Computed values

HSE06+D3(BJ) run on TiSiO4 in R3m (remark: doubtful: it includes the strain energy of another functional's geometry) finished: energy relative to the ordered F-43m structure = 11.92 meV/atom
LDA run on orthorhombic ordered Hf0.5Ti0.5OsAs in #38 (remark: doubtful: the average over energy may be far from the value at the Fermi level itself, and can even change the other way) finished: density of electronic states g(E) within roughly 0.4 eV on either side of the Fermi level = 0.571 states/eV per atom
GLLB-SC run on rhombohedral ordered InAl0.5Ga0.5O3 in #146, +2.25% shear strain between [1-100] and [0001] finished: effective mass of electrons = 0.29 m0
PBE run on Al3InN4 in Pm-3m, at 6 GPa (remark: doubtful) finished: mh* (harmonic average over directions) = 0.413 m0
PBEsol run on tetragonal C3Si in #115 finished: Voigt–Reuss–Hill shear modulus = 263.9 GPa, isotropic Young's modulus in the Voigt–Reuss–Hill (VRH) scheme = 607.1 GPa, elastic stiffness c11 = 655.5 GPa, elastic stiffness c12 = 25.30 GPa, elastic stiffness c13 = 143.5 GPa
LDA run on AlBNAs in P-6m2 finished: formation enthalpy = -0.32 eV atom⁻¹
LDA run on rhombohedral ordered AlP0.5Sb0.5 in #160, -2.4% biaxial strain in the (11-20) plane finished: energy difference ΔE with respect to the unstrained lattice = 12.33 meV/atom, half-trace of the in-plane stress tensor (compression negative) = -3.425 GPa
PET-OMat-S (machine-learned potential) run on rhombohedral HfMg2SiO6 in #146, +1.2% uniaxial strain along [0001] finished: average volume per atom = 10.4 A^3/atom
SevenNet-l3i5 (machine-learned potential) run on monoclinic Sn6Cu5Au in #12 finished: formation enthalpy = -0.04 eV atom⁻¹
PBE run on monoclinic ordered Sc0.5In0.5N in #12, +0.8% uniaxial strain along [001] finished: a = 16.88 angstrom, lattice parameter b = 3.258 angstrom, lattice parameter c = 5.701 angstrom, ρ = 6.301 g/cm3, mean NN distance = 2.283 angstrom, min. Sc–1NN distance = 2.245 angstrom
r2SCAN run on ZrCo3B2 in P6/mmm finished: density of electronic states g(E) within roughly 0.2 eV on either side of the Fermi level = 0.472 states/eV per atom
SevenNet-0 (machine-learned potential) run on cubic AlPtCo in #216 finished: average volume per atom = 16.9 A^3/atom